Computed values

r2SCAN (VASP, relaxed) predicts that S in a void of the film (site 3, with 1 Hf and 5 Si as neighbours) at a contact of amorphous Hf0.50Si0.50 on Si, sample 4 has a ΔE_seg (bulk reference) of -2.24 eV, an n-SBH change of -0.108 eV and a change in volume relative to the undoped structure of 10.3 Å^3. DFT (r2SCAN) gives B substituting for Si in plane 4 (site 1, 4 Si neighbors) at the a-Ti0.50Si0.50/Si interface, sample 26 a change in volume relative to the undoped structure of -11.7 Å^3, a residual energy (dopant removed) of 0.0025 eV and a magnitude of the residual volume change after removing the dopant of 0.18 Å^3. r2SCAN (VASP, free layers: 2, k points: 12, layers: 4) gives the O/Pd(111) adsorption system a ΔE_ads(O, θ = 1/4 ML) of -1.59 eV and an out-of-plane O vibration frequency at 1/4 monolayer of 471 cm⁻¹. PET-MAD (a learned potential) gives a Σ11(113) rhodium boundary with its compressed lattice site occupied by B solute an energy of segregation per defect of -0.41 eV, a grain boundary excess energy of -0.11 J/m2 and a grain-boundary free volume of 0.663 Å. hybrid DFT (HSE06) gives Be hopping along O-Si⁴⁺-O in amorphous SiO2, model A (around 105: Si-O-Si 148° and 156°) a formation energy E_f relative to the atom in bulk crystalline Si of -1.17 eV. the mean of r2SCAN and BEEF-vdW gives O* on strained W(110) (ε = -3%) a ΔE_ads(O, θ = 1/4 ML) of -4.01 eV, an adsorption energy of oxygen on increasing the coverage from 1/4 to 1/2 ML of -3.90 eV, an adsorption energy E_ads of the O added between 1/2 and 1 ML of -3.42 eV, a work function change at 1/4 ML of -0.03 eV, an out-of-plane O vibration frequency at 1/4 monolayer of 524 cm⁻¹ and an energy to exchange the top two layers with adsorbed oxygen of 0.00 eV/atom. PET-MAD (a learned potential, grain ang: 16, relaxed ang: 11) gives the O-decorated Cu Σ5(310) grain boundary (one O atom in each of interstitial voids 1, 2 and 3) an energy of segregation per defect of -1.08 eV and a grain-boundary free volume of 1.49 Å. r2SCAN (PySCF, basis: jun-cc-pV(Q+d)Z) gives the AlH + H3Si–NH2 insertion reaction a BE of the complex of 64.70 kJ mol⁻¹. r2SCAN (VASP, free layers: 3, k points: 12, layers: 4) gives atomic oxygen on the Rh monolayer supported on Ag(111) a ΔE_ads(O, θ = 1/4 ML) of -3.20 eV. LDA (CP2K, on a learned potential's structure, mesh ang: 28, transmission mesh ang: 130) gives a Σ5(310) grain boundary in Mo with C in hole 1 and S for its roomy atom and S for its tight atom, in a 3-fold cell an area-specific resistance of 1.117 fΩ m². DFT (r2SCAN) gives sulfur replacing silicon at site 4 (surrounded by 1 Co and 4 Si) in atomic plane 2 of sample 2 of an amorphous Co0.50Si0.50 contact on silicon a change in volume relative to the undoped structure of 6.00 Å^3, a residual energy (dopant removed) of 0.00027 eV and a magnitude of the residual volume change after removing the dopant of 0.040 Å^3. PET-MAD (a learned potential) gives O adsorbed on monolayer Ru on Ir(111) under +7.5% strain a ΔE_ads(O, θ = 1/4 ML) of -4.34 eV, an adsorption energy of oxygen on increasing the coverage from 1/4 to 1/2 ML of -3.71 eV, an adsorption energy E_ads of the O added between 1/2 and 1 ML of -2.81 eV and an out-of-plane O vibration frequency at 1/4 monolayer of 400 cm⁻¹. DFT (r2SCAN) gives As substituting for Si in plane 2 (site 1, 4 Si neighbors) at the a-Pt0.50Si0.50/Si interface, sample 4 a change in volume relative to the undoped structure of 3.23 Å^3, a residual energy (dopant removed) of 0.00071 eV and a magnitude of the residual volume change after removing the dopant of 0.016 Å^3. DFT (r2SCAN) predicts that a (10-11) grain boundary in Ru has a grain boundary excess energy of 0.571 J/m2, a grain-boundary free volume of 0.0591 Å and an area-specific resistance of 0.286 fΩ m². the mean of r2SCAN and BEEF-vdW gives O* on strained Co(0001) (ε = -2%) a ΔE_ads(O, θ = 1/4 ML) of -2.49 eV, an adsorption energy of oxygen on increasing the coverage from 1/4 to 1/2 ML of -1.52 eV and an energy to exchange the top two layers with adsorbed oxygen of 0.00 eV/atom. r2SCAN (our DFT code, on a learned potential's structure, lead ang: 30, mesh ang: 28, transmission mesh ang: 130) gives a Σ13(134) grain boundary in Rh with Si in hole 1 an area-specific resistance of 0.503 fΩ m². LDA (CP2K, on a learned potential's structure, transmission mesh ang: 130) gives the copper sigma-11 (113) grain boundary an area-specific resistance of 0.061 fΩ m². LDA (CP2K, on a learned potential's structure) predicts that the Ru(10-14) GB with N_i at site 1 and N_i at site 3 has an area-specific resistance of 0.733 fΩ m². r2SCAN (VASP, relaxed) gives B-doped a-Ti0.50(Si,Ge)0.50/Si0.5Ge0.5 contact sample 13 (dopant on Si site 1, plane 1, coordination: 2 Ge + 2 Si) a ΔE_seg (bulk reference) of -0.43 eV, an n-SBH change of 0.05 eV and a change in volume relative to the undoped structure of -11.2 Å^3. r2SCAN (our DFT code, on a learned potential's structure, coarse mesh) predicts that the N-doped Rh Σ19(331) grain boundary (interstitial site 1) has an energy of segregation per defect of -0.97 eV and a grain boundary excess energy of 0.31 J/m2. ωB97M-V (PySCF) predicts that the AlH + H3Ge–OH insertion reaction has a BE of the complex of 57.22 kJ mol⁻¹. r2SCAN (VASP, relaxed, k points: 3, spin orbit: False) gives Sb in place of Ge in the film of an a-Ti0.50(Si,Ge)0.50-on-Si0.5Ge0.5 contact (site 6 of wide sample 4, coordination 5 Ti + 1 Ge + 1 Si) a ΔE_seg (bulk reference) of -0.78 eV, an n-SBH change of 0.002 eV and a change in volume relative to the undoped structure of 4.81 Å^3. RPA (GPAW) predicts that oxygen on a monolayer of Pd on Ru(0001) at -1.3% strain has a ΔE_ads(O, θ = 1/4 ML) of -0.84 eV. BEEF-vdW (Quantum ESPRESSO, free layers: 2, k points: 12, layers: 4) gives O2 on 1/2 ML O/Rh(111) under -2% lattice strain an activation barrier for dissociation of O2 of 0.63 eV, a dissociative chemisorption energy ΔE_diss of O2 of -0.77 eV and a surface work function (WF) before interaction with the incident O2 of 6.61 eV. a tunnelling model on HSE06 with spin–orbit coupling gives Sb_Ge at the a-Ni0.50(Si,Ge)0.50/Si0.5Ge0.5 interface (layer 3, site 4, neighbors: 4 Si, sample 2) a log₁₀[ρc/(Ω cm²)] of -9.32. BEEF-vdW (VASP) gives O/Pd(1 ML)/Au(111) (10 L O2 dosed at 450 K) an incremental adsorption energy per atom for the last O atoms of -1.19 eV and an adsorption energy averaged over all adsorbed O atoms of -1.17 eV. r2SCAN (CP2K, relaxed, force limit: 0.5, mesh: 1) predicts that Si hopping along O-Si⁴⁺-O at a Si(110)/SiO2 interface, model A (around 8: Si-O-Si 129° and 153°) at +3.2% strain has a diffusion barrier of 0.54 eV. hybrid DFT (HSE06) gives P hopping along Si⁰-Si¹⁺-O at a rough Si(001)/SiO2 interface (entry 29: Si-Si 2.36 Å, Si-O-Si 144°) a formation energy E_f relative to the atom in bulk crystalline Si of 1.98 eV, a reaction energy of the hop of 0.630 eV and a diffusion barrier of 1.22 eV. HSE06 (VASP, on relaxed structures, arrangements: 3, test path: True) predicts that C diffusing along the O-Si(IV)-O linkage in vitreous SiO2 (model A, around site 79, Si-O-Si bridging angles 137° and 138°) has a diffusion barrier of 2.84 eV. the mean of r2SCAN and BEEF-vdW predicts that oxygen on a monolayer of Pt on Au(111) has a ΔE_ads(O, θ = 1/4 ML) of -1.51 eV, an adsorption energy of oxygen on increasing the coverage from 1/4 to 1/2 ML of -0.93 eV, an adsorption energy E_ads of the O added between 1/2 and 1 ML of 0.36 eV, a work function change at 1/4 ML of -0.08 eV, an out-of-plane O vibration frequency at 1/4 monolayer of 387 cm⁻¹ and an energy to exchange the top two layers with adsorbed oxygen of 0.39 eV/atom. MP2 (Psi4, basis: jun-cc-pV(Q+d)Z) predicts that the Al(SiH3) + H3Si–SiH2Cl insertion reaction has an E(TS) − E(separated reactants) for insertion of -2.78 kJ mol⁻¹. r2SCAN (VASP, on a learned potential's structure, coarse mesh) gives the Cu Σ5(210) GB with two C interstitials (sites 1 and 2) an energy of segregation per defect of -1.39 eV and a grain boundary excess energy of -2.11 J/m2.